DFT results

At the MACE-MPA-0 (machine-learned potential) level, B2 P1 Se1 Ti4 in P-6m2, #187 shows a formation energy per atom of -0.8 eV atom⁻¹. According to SG4, Cu3 Ti1 in Pmmn, #59 (uniaxial strain ∥ [100]: -0.5%) has a mean atomic volume of 12 Å³/atom. At the DFT-LDA level, Al2 As2 In1 N1 in Immm, #71 (remark: without LO-TO splitting) shows a maximum zone-center phonon frequency (no LO-TO splitting) of 387 1/cm. At the OFR2 level, Pt3 Se4 Te2 in P3m1, #156 shows a mean density of states in a window of roughly ±0.2 eV centred on E_F of 0.309 states/eV per atom. According to HSE06 hybrid DFT, Ba2 O6 Sb1 Tl1 in I4/m, #87 (at 8 gigapascals) has a (V − V_0)/V_0 of -5.067 %. According to HSEsol, Cr1 Se4 Te2 W2 in P3m1, #156 (uniaxial strain ∥ [0001]: -2.4%) (remark: not the ground state; doubtful) has a computed VBM–CBM gap of 1.2 eV. At the HSE06 hybrid DFT level, TaCoRh in C2/m (-1% biaxial strain in the (001) plane) shows a mean atomic volume of 13 Å³/atom. At the r²SCAN+SOC level, Ni3In in Pm-3m shows a mean density of states in a window of roughly ±0.2 eV centred on E_F of 0.714 states/eV per atom, a maximum spin magnetic moment on a single atom of 0.342 μ_B and a highest atom-resolved orbital moment m_L in absolute value of 0.025 μ_B. At the r²SCAN+D3(BJ)-ATM level, Br2 Fr2 I3 P1 in Cm, #8 shows a mean atomic volume of 46 Å³/atom. According to GGA-PBEsol, H1 Na1 Te1 in P21/m, #11 has a relative permittivity ε_r (electronic contribution, averaged over directions) of 4.942 and an orientationally averaged refractive index in the long-wavelength limit of 2.223. At the HISS level, In2AlNAs2 in I-4m2 shows a mean atomic volume of 21 Å³/atom. According to HSE12s, BaMgCu2 in R-3m has a computed VBM–CBM gap of 0.0 eV. At the HSE06 hybrid DFT level, Cs2 Mg2 S4 Sr1 in C2/m, #12 shows a computed minimum direct band gap of 3.746 eV. At the GFN1-xTB (tight binding) level, C2 Ge1 Si1 in P-6m2, #187 (uniaxial strain ∥ [11-20]: +1%) shows a computed VBM–CBM gap of 2.0 eV. At the GGA-PBEsol level, In3Al2As3Sb2 in R3m (+3% biaxial strain in the (10-10) plane, other dimensions held) shows a ΔE vs. the undeformed cell of 18.92 meV per atom and a ⟨σ_∥⟩ (tension positive) of 3.353 GPa. According to DFT-LDA, Heusler TiFe2Sn (applied [001]–[110] shear of +1.8%) has a mean density of states in a window of roughly ±0.2 eV centred on E_F of 0.234 states/eV per atom, an average Fermi velocity of 1.575 10⁵ m/s, a ΔE vs. the undeformed cell of 1.573 meV per atom and a τ_shear of 2.169 GPa.